According to rVV10, thorium triselenide (ThSe3) (P2_1/m, monoclinic) has a me* of 0.39 m0.
According to AM05, Bi4SeS3I4 (Pm, monoclinic) (remark: doubtful: it relaxed to a cell whose proportions differ from the given one's by over 8%) has a me* of 0.52 m0.